{"formula": "monoclinic In3Ga3S2Se4", "sg": "Cm, #8", "xc": "GLLB-SC", "computed E_gap [eV]": 1.56}